First-principles data

Within LAK on r2SCAN geometries, an O atom (bonded to 1 In and 2 Zn at 1.89 to 2.13 Å) in amorphous InGaZnO4 of low density (5.53 g/cm³) (defect-free, quenched sample 8) (remark: such values missed their lab check; a learned potential made the glass; the sign means little, as η is near 1) is found to have a nuclear quadrupole coupling constant C_Q of ¹⁷O of 4.29 MHz.